Computed values

Formula  Symmetry  System  Method  Computed maximum gap around the Fermi energy [eV]  Computed highest occupied to lowest unoccupied eigenvalue gap [eV]
Bi₃InTe₆  Cm  Ge atom occupying a Bi lattice site (Ge_Bi) (site 3 of 3), 1 out of 9  HSE06+D3(BJ)  0.362  0.000